Computed values

[r2SCAN+rVV10//rev-vdW-DF2] reaction ZrCpCl3(g) + 47/4 Al(CH3)3(g) → ZrAl3(s) + 23/4 Al(CH3)2Cp(g) + 3 AlCl(g) + 95/4 H2(g) (remark: this method missed its lab check, putting depositions too far uphill): electronic energy of reaction = 19.14 eV, Gibbs free energy of reaction at 200 °C and 1 bar partial pressure of each gas = 7.18 eV, Gibbs free energy of reaction at 300 °C and 1 bar partial pressure of each gas = 5.43 eV, Gibbs free energy of reaction at 400 °C and 1 bar partial pressure of each gas = 3.64 eV
[optB88-vdW//rev-vdW-DF2] reaction PtF6(g) + 3 H2O(g) → Pt(s) + 3/2 O2(g) + 6 HF(g) (remark: this method missed its lab check, putting depositions too far uphill): electronic energy of reaction = -1.11 eV, Gibbs free energy of reaction at 200 °C and 1 bar partial pressure of each gas = -3.54 eV, Gibbs free energy of reaction at 300 °C and 1 bar partial pressure of each gas = -4.01 eV, Gibbs free energy of reaction at 400 °C and 1 bar partial pressure of each gas = -4.48 eV
[optB88-vdW//rev-vdW-DF2] reaction 9 Cu(P(CH3)3)(acac)(g) + 13 Al(CH3)3(g) → Cu9Al4(s) + 9 Al(acac)(CH3)2(g) + 9 P(CH3)3(g) + 21 CH3(g), acac: acetylacetonate (remark: this method missed its lab check, putting depositions too far uphill): electronic energy of reaction = 13.70 eV, Gibbs free energy of reaction at 200 °C and 1 bar partial pressure of each gas = 2.33 eV, Gibbs free energy of reaction at 300 °C and 1 bar partial pressure of each gas = 0.37 eV, Gibbs free energy of reaction at 400 °C and 1 bar partial pressure of each gas = -1.56 eV
[optB88-vdW//rev-vdW-DF2] deposition of MoSi2(s) from MoI4(g) and 12 SiHCl3(g), releasing 6 SiCl4(g), 4 SiCl3I(g) and 6 H2(g) (remark: this method missed its lab check, putting depositions too far uphill): electronic energy of reaction = -2.07 eV, Gibbs free energy of reaction at 200 °C and 1 bar partial pressure of each gas = -2.96 eV, Gibbs free energy of reaction at 300 °C and 1 bar partial pressure of each gas = -3.10 eV, Gibbs free energy of reaction at 400 °C and 1 bar partial pressure of each gas = -3.25 eV
[r2SCAN+rVV10//rev-vdW-DF2] HfF4(g) + 4 SiH2Cl2(g) → HfSi2(s) + 2 SiF2(g) + 8 HCl(g) (remark: this method missed its lab check, putting depositions too far uphill): electronic energy of reaction = 9.42 eV, Gibbs free energy of reaction at 200 °C and 1 bar partial pressure of each gas = 6.18 eV, Gibbs free energy of reaction at 300 °C and 1 bar partial pressure of each gas = 5.55 eV, Gibbs free energy of reaction at 400 °C and 1 bar partial pressure of each gas = 4.92 eV
[r2SCAN+rVV10//rev-vdW-DF2] reaction HfBr4(g) + 3/2 (CH3)3CNH2(g) → HfN(s) + CH3C(CH2)CH3(g) + 1/2 CH3C(CH3)NH(g) + 1/4 C2H4(g) + 4 HBr(g) (remark: this method missed its lab check, putting depositions too far uphill): electronic energy of reaction = 4.64 eV, Gibbs free energy of reaction at 200 °C and 1 bar partial pressure of each gas = 1.92 eV, Gibbs free energy of reaction at 300 °C and 1 bar partial pressure of each gas = 1.47 eV, Gibbs free energy of reaction at 400 °C and 1 bar partial pressure of each gas = 1.03 eV
[RPBE//rev-vdW-DF2] reaction MoF5(g) + H2(g) + NH3(g) → MoN(s) + 5 HF(g) (remark: this method missed its lab check, putting depositions too far uphill): electronic energy of reaction = 1.03 eV, Gibbs free energy of reaction at 200 °C and 1 bar partial pressure of each gas = -0.02 eV, Gibbs free energy of reaction at 300 °C and 1 bar partial pressure of each gas = -0.25 eV, Gibbs free energy of reaction at 400 °C and 1 bar partial pressure of each gas = -0.47 eV
[rev-vdW-DF2] reaction 4 TiCpCl3(g) + 30 H2(g) → Ti(s) + 3 TiCl4(g) + 20 CH4(g) (remark: this method missed its lab check, putting depositions too far uphill): electronic energy of reaction = -18.97 eV, Gibbs free energy of reaction at 200 °C and 1 bar partial pressure of each gas = -9.32 eV, Gibbs free energy of reaction at 300 °C and 1 bar partial pressure of each gas = -8.24 eV, Gibbs free energy of reaction at 400 °C and 1 bar partial pressure of each gas = -7.05 eV
[RPBE//rev-vdW-DF2] reaction Ti(CH3)2Cp2(g) + 2 SiH3N(CH3)2(g) → TiSi2(s) + 2 CpH(g) + 2 CH3NCH2(g) + 1/2 C2H4(g) + 3 H2(g) + CH4(g) (remark: this method missed its lab check, putting depositions too far uphill): electronic energy of reaction = 1.70 eV, Gibbs free energy of reaction at 200 °C and 1 bar partial pressure of each gas = -2.18 eV, Gibbs free energy of reaction at 300 °C and 1 bar partial pressure of each gas = -2.90 eV, Gibbs free energy of reaction at 400 °C and 1 bar partial pressure of each gas = -3.61 eV
[optB88-vdW//rev-vdW-DF2] reaction Rh(hfac)(CO)2(g) + 3/8 Al(CH3)3(g) → Rh(s) + 3/8 Al(hfac)(CH3)2(g) + 1/2 Hhfac(g) + 3/8 CH2CF2(g) + 9/4 CO(g), Hhfac: hexafluoroacetylacetone (enol), hfac: hexafluoroacetylacetonate (remark: this method missed its lab check, putting depositions too far uphill): electronic energy of reaction = 1.06 eV, Gibbs free energy of reaction at 200 °C and 1 bar partial pressure of each gas = -0.56 eV, Gibbs free energy of reaction at 300 °C and 1 bar partial pressure of each gas = -0.87 eV, Gibbs free energy of reaction at 400 °C and 1 bar partial pressure of each gas = -1.17 eV
[RPBE//rev-vdW-DF2] reaction Cu(hfac)(vtms)(g) + 2 Al(CH3CH(CH2)CH3)3(g) → CuAl2(s) + vtms(g) + 19/8 CH3C(CH2)CH3(g) + 13/2 CH2CCH2(g) + 2 H2O(g) + 6 HF(g), hfac: hexafluoroacetylacetonate, vtms: vinyltrimethylsilane, SiC5H12 (remark: this method missed its lab check, putting depositions too far uphill): electronic energy of reaction = 9.00 eV, Gibbs free energy of reaction at 200 °C and 1 bar partial pressure of each gas = -3.57 eV, Gibbs free energy of reaction at 300 °C and 1 bar partial pressure of each gas = -5.93 eV, Gibbs free energy of reaction at 400 °C and 1 bar partial pressure of each gas = -8.27 eV
[r2SCAN+rVV10//rev-vdW-DF2] reaction Ni(EtCp)2(g) + 28 O3(g) → Ni(s) + 14 CO2(g) + 9 H2(g) + 28 O2(g) (remark: this method missed its lab check, putting depositions too far uphill): electronic energy of reaction = -104.17 eV, Gibbs free energy of reaction at 200 °C and 1 bar partial pressure of each gas = -119.35 eV, Gibbs free energy of reaction at 300 °C and 1 bar partial pressure of each gas = -122.29 eV, Gibbs free energy of reaction at 400 °C and 1 bar partial pressure of each gas = -125.19 eV
[r2SCAN+rVV10//rev-vdW-DF2] reaction Ru(C6H6)(chd)(g) + 3 [AlH(CH3)2]2(g) → RuAl6(s) + 2 C6H6(g) + H2(g) + 6 CH3(g) + 6 CH4(g), chd: 1,3-cyclohexadiene (remark: this method missed its lab check, putting depositions too far uphill): electronic energy of reaction = 4.31 eV, Gibbs free energy of reaction at 200 °C and 1 bar partial pressure of each gas = -2.59 eV, Gibbs free energy of reaction at 300 °C and 1 bar partial pressure of each gas = -3.93 eV, Gibbs free energy of reaction at 400 °C and 1 bar partial pressure of each gas = -5.25 eV
[RPBE//rev-vdW-DF2] reaction Co(iPr-amd)2(g) + 8 O3(g) → Co(s) + 12 CO2(g) + 4 HCN(g) + 15 H2(g), iPr-amd: N,N'-diisopropylacetamidinate (remark: this method missed its lab check, putting depositions too far uphill): electronic energy of reaction = -49.91 eV, Gibbs free energy of reaction at 200 °C and 1 bar partial pressure of each gas = -66.78 eV, Gibbs free energy of reaction at 300 °C and 1 bar partial pressure of each gas = -69.67 eV, Gibbs free energy of reaction at 400 °C and 1 bar partial pressure of each gas = -72.59 eV
[r2SCAN+rVV10//rev-vdW-DF2] the reaction 5 Ti(CH3CH(CH3)O)4(g) + 6 SiH3Cl(g) → Ti5Si3(s) + 20 CH3C(CH3)O(g) + 3 SiH2Cl2(g) + 16 H2(g) (remark: this method missed its lab check, putting depositions too far uphill): electronic energy of reaction = 31.81 eV, Gibbs free energy of reaction at 200 °C and 1 bar partial pressure of each gas = 8.09 eV, Gibbs free energy of reaction at 300 °C and 1 bar partial pressure of each gas = 3.91 eV, Gibbs free energy of reaction at 400 °C and 1 bar partial pressure of each gas = -0.27 eV
[RPBE//rev-vdW-DF2] reaction NiCp(NO)(g) + 2 AlI3(g) + 4 H2(g) → NiAl(s) + AlCp(g) + 1/2 N2(g) + H2O(g) + 6 HI(g) (remark: this method missed its lab check, putting depositions too far uphill): electronic energy of reaction = 2.52 eV, Gibbs free energy of reaction at 200 °C and 1 bar partial pressure of each gas = 1.36 eV, Gibbs free energy of reaction at 300 °C and 1 bar partial pressure of each gas = 1.12 eV, Gibbs free energy of reaction at 400 °C and 1 bar partial pressure of each gas = 0.89 eV
[RPBE//rev-vdW-DF2] reaction MoH2Cp2(g) + 2/3 CH3OH(g) → Mo(s) + 10/3 CH3CCH(g) + 2/3 HCHO(g) (remark: this method missed its lab check, putting depositions too far uphill): electronic energy of reaction = 4.16 eV, Gibbs free energy of reaction at 200 °C and 1 bar partial pressure of each gas = 1.77 eV, Gibbs free energy of reaction at 300 °C and 1 bar partial pressure of each gas = 1.30 eV, Gibbs free energy of reaction at 400 °C and 1 bar partial pressure of each gas = 0.84 eV
[rev-vdW-DF2] overall reaction 3 HfF4(g) + 6 (CH3)2NNH2(g) → Hf3N4(s) + 6 CH3NCH2(g) + 2 NH3(g) + 12 HF(g) (remark: this method missed its lab check, putting depositions too far uphill): electronic energy of reaction = 8.83 eV, Gibbs free energy of reaction at 200 °C and 1 bar partial pressure of each gas = 0.63 eV, Gibbs free energy of reaction at 300 °C and 1 bar partial pressure of each gas = -0.87 eV, Gibbs free energy of reaction at 400 °C and 1 bar partial pressure of each gas = -2.38 eV
[RPBE//rev-vdW-DF2] reaction RuH2(PF3)4(g) + AlH(CH3)2(g) → RuAl(s) + 4 PF3(g) + 1/2 H2(g) + 2 CH4(g) (remark: this method missed its lab check, putting depositions too far uphill): electronic energy of reaction = -1.42 eV, Gibbs free energy of reaction at 200 °C and 1 bar partial pressure of each gas = -4.40 eV, Gibbs free energy of reaction at 300 °C and 1 bar partial pressure of each gas = -5.00 eV, Gibbs free energy of reaction at 400 °C and 1 bar partial pressure of each gas = -5.59 eV
[rev-vdW-DF2] reaction 3/2 [Cu(Me-amd)]2(g) + 3 [Al(CH3)2Cl]2(g) → Cu3Al(s) + 3 Al(Me-amd)Cl2(g) + 2 Al(CH3)3(g) + 6 CH3(g), Me-amd: N,N'-dimethylacetamidinate (remark: this method missed its lab check, putting depositions too far uphill): electronic energy of reaction = 8.12 eV, Gibbs free energy of reaction at 200 °C and 1 bar partial pressure of each gas = 2.40 eV, Gibbs free energy of reaction at 300 °C and 1 bar partial pressure of each gas = 1.34 eV, Gibbs free energy of reaction at 400 °C and 1 bar partial pressure of each gas = 0.31 eV
[optB88-vdW//rev-vdW-DF2] balanced reaction W(CH3)6(g) + 3 HCHO(g) ⟶ W(s) + 6 CH4(g) + 3 CO(g) (remark: this method missed its lab check, putting depositions too far uphill): electronic energy of reaction = -5.90 eV, Gibbs free energy of reaction at 200 °C and 1 bar partial pressure of each gas = -9.04 eV, Gibbs free energy of reaction at 300 °C and 1 bar partial pressure of each gas = -9.67 eV, Gibbs free energy of reaction at 400 °C and 1 bar partial pressure of each gas = -10.28 eV
[RPBE//rev-vdW-DF2] reaction TaH3Cp2(g) + 2/3 Si3H8(g) → TaSi2(s) + 2 CpH(g) + 19/6 H2(g) (remark: this method missed its lab check, putting depositions too far uphill): electronic energy of reaction = -0.80 eV, Gibbs free energy of reaction at 200 °C and 1 bar partial pressure of each gas = -2.87 eV, Gibbs free energy of reaction at 300 °C and 1 bar partial pressure of each gas = -3.29 eV, Gibbs free energy of reaction at 400 °C and 1 bar partial pressure of each gas = -3.70 eV
[optB88-vdW//rev-vdW-DF2] deposition of TiSi(s) from TiCl4(g) and 3 SiH3CH3(g), releasing 2 SiCl2(g), 3 H2(g) and 3 CH4(g) (remark: this method missed its lab check, putting depositions too far uphill): electronic energy of reaction = 2.24 eV, Gibbs free energy of reaction at 200 °C and 1 bar partial pressure of each gas = -0.01 eV, Gibbs free energy of reaction at 300 °C and 1 bar partial pressure of each gas = -0.47 eV, Gibbs free energy of reaction at 400 °C and 1 bar partial pressure of each gas = -0.92 eV
[RPBE//rev-vdW-DF2] the reaction 1/2 [Cu(iPr-amd)]2(g) + 1/2 [Al(N(CH3)2)3]2(g) + 1/2 H2(g) → Cu(s) + Al(N(CH3)2)2(iPr-amd)(g) + HN(CH3)2(g), iPr-amd: N,N'-diisopropylacetamidinate (remark: this method missed its lab check, putting depositions too far uphill): electronic energy of reaction = -1.21 eV, Gibbs free energy of reaction at 200 °C and 1 bar partial pressure of each gas = -1.85 eV, Gibbs free energy of reaction at 300 °C and 1 bar partial pressure of each gas = -1.99 eV, Gibbs free energy of reaction at 400 °C and 1 bar partial pressure of each gas = -2.13 eV